{"compound": "gaseous V(SiMe3)Cl3", "system": "name: trichloro(trimethylsilyl)vanadium", "method": "ωB97X-D3(BJ)", "maximum Cl–V–Si valence angle [degrees]": 95}